Relaxed structures from a DFT study of these cases:
- W on Ga's site near the interface of amorphous Al2O3 on amorphous InGa3Zn2O8
- W on Ga's site with added H near the interface of amorphous Al2O3 on amorphous InGa3Zn2O8

They can include metastable forms and reference structures, such as a clean host or a free molecule. Learned potentials proposed many of the starting structures, and made any amorphous part.

A periodic cell (Al52Ga29In10O158WZn20, charge +2, net moment 1 μB), relaxed in HSE06:
270
Lattice="11 0 0 0 11 0 0 0 25.3497" pbc="T T T"
O 7.923 9.397 0.202
Ga 8.338 3.979 0.292
O 0.328 9.956 0.309
In 2.556 3.927 0.434
O 5.575 7.185 0.526
Zn 7.676 0.366 0.644
Zn 3.642 0.691 0.714
Ga 5.546 5.258 0.935
Ga 9.636 9.119 0.928
Ga 3.472 7.373 1.002
O 3.699 5.498 1.132
O 8.975 5.549 1.05
O 5.879 3.224 1.194
In 0.019 6.237 1.233
O 1.56 7.772 1.189
O 9.027 2.869 1.584
O 3.027 2.324 1.661
Zn 10.966 2.923 1.743
O 0.415 1.038 1.829
O 3.313 10.139 1.767
O 6.325 0.351 2.039
Zn 1.467 9.735 1.96
O 9.062 10.588 2.103
O 0.79 4.551 2.322
O 9.901 7.809 2.298
Ga 6.046 2.052 2.586
Zn 8.319 6.389 2.731
O 5.984 5.534 2.76
O 4.004 7.855 2.751
O 7.246 8.013 2.974
Ga 10.321 0.395 3.211
In 7.333 10.029 3.334
Ga 2.795 1.971 3.429
Zn 8.71 3.501 3.355
Ga 5.65 7.283 3.365
Ga 3.872 9.917 3.487
O 0.402 9.847 3.661
O 4.64 2.446 3.818
Zn 4.769 4.475 3.805
O 7.256 2.314 3.945
O 1.02 6.806 3.905
Ga 10.721 8.097 3.936
Ga 1.317 4.895 4.059
O 2.784 0.331 4.161
O 8.645 5.171 4.216
O 9.941 1.863 4.306
Zn 2.866 7.223 4.324
O 5.5 9.949 4.331
O 1.791 3.027 4.486
O 3.178 5.282 4.633
O 8.623 10.632 4.893
O 3.165 8.952 5.083
O 5.265 7.311 5.19
Ga 8.213 1.427 5.304
Zn 1.673 10.183 5.259
O 9.882 7.924 5.513
Ga 5.404 2.317 5.564
O 5.8 4.151 5.554
Zn 10.587 2.997 5.838
O 0.517 4.727 5.769
Ga 4.972 9.058 5.924
In 7.686 4.948 6.074
Zn 4.694 5.803 6.209
O 6.588 1.119 6.259
O 8.668 2.857 6.504
In 2.395 3.754 6.454
Zn 10.665 6.334 6.495
In 8.851 9.342 6.565
O 3.927 2.29 6.702
O 0.662 10.099 6.855
O 6.812 8.964 6.978
O 4.626 10.354 7.228
O 0.895 2.467 7.331
O 9.043 5.764 7.302
O 6.135 5.883 7.54
O 1.099 7.137 7.53
O 3.539 5.066 7.625
Zn 1.389 0.607 7.703
Ga 6.426 10.729 7.728
O 8.4 0.111 7.936
Ga 0.577 8.732 8.128
Ga 4.273 1.672 8.396
O 4.022 8.04 8.382
In 7.862 2.288 8.451
Zn 2.684 6.623 8.473
O 9.713 8.895 8.51
Ga 5.22 4.671 8.747
In 6.105 7.665 8.675
O 2.98 0.424 8.894
O 6.003 1.234 8.865
Ga 0.226 2.671 9.077
Zn 8.789 5.209 9.077
Ga 4.024 9.749 9.086
O 6.98 4.05 9.226
O 0.051 0.805 9.315
O 9.562 3.31 9.409
O 4.255 3.176 9.479
O 5.921 9.743 9.532
Ga 9.463 10.772 9.5
O 1.2 9.2 9.778
O 1.522 3.708 9.886
O 7.651 6.998 9.879
O 5.055 5.983 10.086
Ga 9.238 7.875 10.094
O 10.144 6.302 10.171
O 8.272 1.022 10.402
Zn 1.669 0.073 10.459
O 2.252 6.534 10.463
Zn 6.449 0.262 10.7
Ga 3.054 3.157 10.86
Zn 6.858 5.458 10.945
In 0.563 5.18 11.025
O 9.446 9.511 10.963
O 3.398 9.608 10.98
Ga 2.055 8.3 11.196
O 2.729 1.521 11.544
In 9.029 2.561 11.513
Ga 3.853 6.109 11.492
O 0.36 0.28 12.048
O 10.812 3.344 11.995
O 8.067 4.342 11.973
O 3.548 4.399 12.135
O 5.674 0.673 12.436
O 7.646 8.255 12.461
Ga 10.478 9.766 12.473
O 5.755 6.112 12.562
O 0.676 8.334 12.552
Zn 4.2 10.378 12.616
O 2.943 7.262 12.767
Ga 1.698 1.111 12.994
O 0.708 5.411 13.11
O 5 8.614 13.331
O 8.286 1.581 13.482
W 6.508 7.59 13.534
Ga 6.418 1.769 13.682
Al 0.092 3.847 13.664
Al 7.929 4.461 13.696
Zn 4.71 4.615 13.737
Al 1.035 6.99 13.73
O 2.624 10.748 13.802
O 6.378 3.607 13.981
O 1.123 2.43 14.084
O 9.892 10.164 14.246
O 7.847 6.127 14.331
Al 3.682 7.648 14.38
O 9.479 3.955 14.465
Ga 9.265 0.841 14.841
O 10.583 7.354 14.774
O 4.92 6.449 14.912
O 2.224 6.642 15.05
O 6.906 8.37 15.111
O 3.546 3.92 15.315
O 5.537 1.562 15.391
Al 9.086 6.681 15.514
O 3.529 8.99 15.519
Al 10.364 8.98 15.501
Al 2.423 10.392 15.536
O 0.704 4.161 15.756
Al 2.262 5.062 15.8
Al 1.172 2.341 15.875
O 10.385 1.874 16.026
O 2.347 1.08 16.11
O 0.816 9.72 16.133
O 8.031 0.374 16.175
Al 4.759 3.018 16.25
Al 9.835 3.711 16.299
O 9 8.28 16.39
Al 6.26 0.399 16.482
Al 5.321 6.181 16.58
O 9.1 5.352 16.684
O 8.153 3.087 16.85
O 5.737 4.454 16.817
Al 7.267 8.549 16.831
O 5.804 9.779 16.831
O 6.92 6.65 17.198
Al 4.232 9.094 17.208
Al 7.47 4.678 17.285
O 4.283 7.328 17.438
O 2.538 5.248 17.544
O 2.967 10.253 17.547
Al 8.226 1.517 17.587
O 4.277 2.175 17.711
O 1.535 2.651 17.786
Al 1.172 9.668 17.932
Al 2.734 1.13 17.959
O 6.579 1.103 18.079
O 10.354 3.584 18.211
O 1.557 7.976 18.247
Al 2.822 6.817 18.305
Al 1.24 4.353 18.473
O 1.045 0.343 18.615
O 9.477 0.963 18.644
Al 0.014 1.915 18.632
O 0.253 5.806 18.649
O 7.225 8.672 18.605
O 10.485 9.23 18.564
O 7.709 4.88 19.03
Al 7.439 6.906 19.02
Al 9.609 5.127 19.084
Al 10.877 7.525 19.099
Al 5.21 1.678 19.22
O 9.162 6.902 19.231
O 4.727 9.247 19.502
Al 9.579 10.383 19.521
O 3.493 0.964 19.653
Al 6.468 9.806 19.786
O 3.493 6.727 19.904
O 6.053 6.442 20.047
O 6.133 2.906 20.196
O 1.98 4.292 20.159
O 0.587 1.997 20.305
O 5.792 0.421 20.446
O 8.086 10.321 20.362
Al 1.101 0.24 20.537
Al 6.242 4.693 20.564
O 2.16 9.784 20.551
Al 3.86 10.463 20.631
Al 4.928 7.751 20.652
O 9.971 4.723 20.755
O 0.353 7.478 20.8
O 10.54 10.511 20.936
Al 3.035 5.478 21.008
Al 1.44 3.053 21.346
O 6.404 8.755 21.314
O 4.498 4.572 21.397
Al 6.746 1.703 21.548
Al 1.832 8.223 21.614
Al 0.213 5.834 21.685
O 3.701 8.355 21.871
O 8.403 2.414 21.968
O 7.316 4.946 22.016
Al 7.758 9.687 21.995
O 1.956 6.299 22.107
Al 8.975 4.272 22.153
O 1.179 0.514 22.31
O 2.839 2.492 22.296
O 4.038 10.983 22.425
O 0.586 4.04 22.477
O 7.073 0.17 22.744
Al 4.297 3.39 22.69
Al 10.764 10.316 22.702
O 5.764 2.459 22.845
O 9.227 9.127 22.787
O 9.873 6.009 22.863
Al 2.649 0.87 23.089
O 5.151 6.532 23.083
O 0.956 8.947 23.081
Al 6.668 5.842 23.415
Al 4.316 7.981 23.48
Al 5.46 10.883 23.512
Al 8.838 1.824 23.592
Al 9.365 7.516 23.582
O 10.115 0.623 23.948
O 9.376 3.64 23.942
O 7.665 7.198 23.971
O 5.542 9.192 24.043
Al 0.141 4.007 24.138
O 4.179 3.567 24.432
O 3.008 8.069 24.634
O 2.208 0.583 24.726
Al 5.802 2.616 24.769
O 6.719 4.661 24.788
Al 1.185 8.467 24.817
O 5.147 0.922 24.874
O 7.609 1.975 24.852
O 1.012 5.216 25.018
O 10.406 7.763 24.983
Al 6.692 8.259 25.047
O 0.637 2.65 25.138
Al 0.532 0.809 25.321

A periodic cell (Al52Ga30In10O158Zn20), relaxed in r2SCAN:
270
Lattice="11 0 0 0 11 0 0 0 25.3497" pbc="T T T"
O 7.939 9.41 0.215
Ga 8.375 3.963 0.305
O 0.35 9.975 0.341
In 2.568 3.938 0.444
O 5.632 7.21 0.636
Zn 7.687 0.377 0.664
Zn 3.677 0.685 0.723
Ga 9.651 9.138 0.945
Ga 5.575 5.271 0.95
Ga 3.484 7.386 1.037
O 8.995 5.537 1.092
O 5.865 3.219 1.207
O 3.721 5.509 1.156
In 0.037 6.251 1.247
O 1.573 7.793 1.227
O 9.056 2.846 1.601
O 3.033 2.312 1.662
Zn 10.987 2.927 1.779
O 3.325 10.145 1.783
O 0.43 1.045 1.873
O 6.299 0.327 2.035
Zn 1.475 9.762 2.006
O 9.059 10.61 2.12
O 0.833 4.551 2.311
O 9.902 7.821 2.307
Ga 6.034 2.038 2.587
O 6.011 5.521 2.786
Zn 8.337 6.382 2.772
O 4.004 7.865 2.783
O 7.276 8.005 3.027
Ga 10.307 0.406 3.26
Ga 2.774 1.956 3.427
Zn 8.72 3.502 3.361
Ga 5.662 7.281 3.373
In 7.316 10.034 3.365
Ga 3.878 9.897 3.516
O 0.397 9.854 3.689
O 4.624 2.428 3.811
Zn 4.767 4.461 3.793
O 7.28 2.294 3.905
O 1.015 6.805 3.903
Ga 10.718 8.101 3.955
Ga 1.327 4.887 4.063
O 2.773 0.316 4.173
O 8.655 5.154 4.248
O 9.939 1.895 4.337
Zn 2.864 7.217 4.353
O 5.493 9.918 4.378
O 1.779 3.018 4.487
O 3.174 5.278 4.587
O 8.655 10.654 4.885
O 3.148 8.942 5.11
O 5.246 7.292 5.185
Ga 8.183 1.438 5.325
Zn 1.686 10.198 5.313
O 5.778 4.119 5.538
O 9.808 7.878 5.483
Ga 5.346 2.298 5.57
O 0.504 4.741 5.766
Zn 10.507 3.058 5.882
Ga 4.927 9.013 6.016
In 7.658 4.942 6.118
O 6.54 1.097 6.202
Zn 4.671 5.793 6.187
O 8.611 2.866 6.521
In 2.339 3.731 6.493
Zn 10.654 6.354 6.513
In 8.852 9.359 6.564
O 3.867 2.268 6.682
O 0.626 10.054 6.844
O 6.784 8.959 6.952
O 4.606 10.439 7.218
O 0.817 2.452 7.316
O 9.09 5.675 7.325
O 6.147 5.86 7.485
O 1.08 7.151 7.537
O 3.506 5.082 7.567
Zn 1.276 0.581 7.706
Ga 6.417 10.736 7.715
O 8.332 0.182 7.894
O 4.05 8.082 8.121
Ga 0.467 8.697 8.209
Ga 4.213 1.622 8.379
O 9.663 9.014 8.441
In 7.838 2.299 8.53
Zn 2.707 6.661 8.472
Ga 5.175 4.657 8.717
In 6.11 7.627 8.691
O 2.896 0.401 8.848
O 5.952 1.23 8.861
Ga 3.991 9.729 9.042
Ga 0.159 2.682 9.087
O 6.891 4.037 9.244
Zn 8.816 5.345 9.159
O 10.965 0.811 9.291
O 4.172 3.17 9.403
O 9.511 3.356 9.417
O 5.92 9.707 9.489
Ga 9.405 10.658 9.466
O 1.467 3.785 9.759
O 1.177 9.221 9.801
O 4.925 6.053 9.915
O 7.579 6.858 9.913
O 10.078 6.403 10.317
Zn 1.588 0.072 10.435
O 8.243 0.991 10.371
O 2.22 6.559 10.396
Zn 6.418 0.228 10.673
Ga 2.966 3.211 10.79
O 3.434 9.565 10.898
In 0.57 5.243 11.013
Zn 6.791 5.317 11.009
Ga 8.876 7.672 10.966
O 9.368 9.511 10.99
Ga 2.036 8.292 11.225
O 2.605 1.555 11.405
Ga 3.925 6.154 11.487
In 9.101 2.443 11.556
O 10.879 3.325 11.938
O 0.249 0.318 12.034
O 8.067 4.197 11.973
O 3.442 4.426 12.066
O 5.624 0.602 12.367
O 5.649 6.034 12.444
Ga 10.389 9.779 12.513
O 2.985 7.328 12.644
O 8.223 7.731 12.623
O 0.632 8.364 12.586
Zn 4.313 10.121 12.628
Ga 1.671 1.124 12.914
O 0.598 5.453 13.1
O 5.133 8.578 13.436
O 8.267 1.512 13.46
Ga 6.632 7.432 13.47
Ga 6.366 1.663 13.628
Al 0.096 3.843 13.632
Al 7.896 4.278 13.713
Zn 4.726 4.645 13.671
O 2.603 10.744 13.669
Al 0.801 7.022 13.811
O 6.284 3.472 13.893
O 1.131 2.425 14.047
Al 3.759 7.669 14.236
O 9.903 10.223 14.294
O 9.495 3.783 14.437
O 7.659 5.762 14.517
O 10.365 7.405 14.787
Ga 9.315 0.912 14.861
O 4.685 6.291 14.919
O 2.119 6.702 14.962
O 7.227 8.028 15.155
O 3.467 3.826 15.282
O 5.52 1.511 15.364
O 3.437 8.999 15.403
Al 2.353 10.404 15.391
Al 8.721 6.846 15.463
Al 10.3 9.01 15.564
O 0.726 4.201 15.714
Al 2.306 5.129 15.715
Al 1.251 2.395 15.838
O 2.358 1.053 16.066
O 10.455 1.891 16.08
O 0.814 9.73 16.121
O 8.061 0.426 16.174
Al 4.767 3.023 16.179
Al 9.865 3.79 16.273
Al 6.293 0.406 16.458
Al 5.377 6.199 16.484
O 9.062 8.415 16.63
O 9.117 5.424 16.698
O 5.83 9.763 16.668
O 5.743 4.449 16.771
Al 7.295 8.61 16.8
O 8.183 3.117 16.863
Al 4.229 9.111 16.974
Al 7.484 4.73 17.244
O 6.919 6.62 17.276
O 4.346 7.391 17.373
O 2.559 5.305 17.483
Al 8.249 1.546 17.59
O 3.04 10.246 17.56
O 4.325 2.17 17.669
O 1.601 2.677 17.747
Al 2.785 1.125 17.909
Al 1.227 9.689 17.901
O 6.605 1.059 18.091
O 10.415 3.626 18.19
Al 2.887 6.87 18.235
O 1.591 7.998 18.236
Al 1.272 4.395 18.415
O 1.104 0.364 18.597
Al 0.063 1.938 18.563
O 7.171 8.726 18.6
O 10.566 9.286 18.628
O 9.506 1 18.656
O 0.284 5.844 18.674
O 7.714 4.877 19.043
Al 9.62 5.167 19.029
Al 7.449 6.969 19.012
Al 10.9 7.564 19.087
Al 5.243 1.708 19.196
O 9.172 6.945 19.258
Al 9.605 10.422 19.528
O 3.525 1.015 19.646
O 4.756 9.308 19.608
Al 6.487 9.846 19.819
O 3.53 6.756 19.854
O 2.022 4.298 20.118
O 6.096 6.496 20.09
O 6.161 2.934 20.189
O 0.614 2.016 20.27
O 8.115 10.345 20.383
Al 1.124 0.269 20.524
O 5.825 0.476 20.482
Al 6.329 4.73 20.507
Al 4.94 7.796 20.628
O 2.203 9.819 20.601
Al 3.889 10.536 20.629
O 9.984 4.755 20.726
O 0.368 7.526 20.81
Al 3.067 5.497 20.947
O 10.558 10.557 20.959
Al 1.473 3.07 21.311
O 4.542 4.629 21.388
O 6.442 8.778 21.373
Al 6.761 1.742 21.544
Al 0.223 5.857 21.638
Al 1.862 8.237 21.616
O 3.725 8.271 21.911
O 8.434 2.42 21.971
O 7.358 4.952 22.02
Al 7.803 9.708 22.014
Al 9.02 4.269 22.132
O 1.969 6.277 22.07
O 1.207 0.559 22.316
O 2.879 2.526 22.288
O 4.064 10.989 22.445
O 0.578 4.013 22.459
Al 4.327 3.452 22.682
Al 10.807 10.343 22.709
O 7.116 0.189 22.788
O 9.269 9.143 22.814
O 5.795 2.507 22.856
O 9.918 6.017 22.87
Al 2.682 0.907 23.096
O 0.998 8.971 23.104
O 5.161 6.462 23.29
Al 6.721 5.822 23.434
Al 4.334 7.945 23.514
Al 5.49 10.863 23.525
Al 8.845 1.815 23.598
Al 9.402 7.523 23.586
O 10.142 0.636 23.976
O 9.395 3.644 23.956
O 7.706 7.19 24.002
Al 0.164 4.02 24.129
O 5.552 9.176 24.078
O 4.192 3.578 24.44
O 2.232 0.602 24.739
O 3.027 8.076 24.671
Al 5.814 2.63 24.772
O 6.76 4.648 24.82
Al 1.209 8.486 24.841
O 5.169 0.927 24.876
O 7.628 1.985 24.879
O 1.03 5.244 25.008
O 10.431 7.774 25.001
Al 6.717 8.249 25.071
O 0.658 2.672 25.163
Al 0.554 0.828 25.344
